Simulation summary

CaPbSO6 [P312] was studied in r2SCAN+rVV10, where its volume equals 12 Å³ per atom.